Calculated properties

## FePdNi (I4mm, No. 107)
PBEsol+DMFT results
largest local d moment surviving at long times in the paramagnet: 2.656 Bohr magnetons
maximum short-time (τ = 0) d-shell moment: 2.845 Bohr magnetons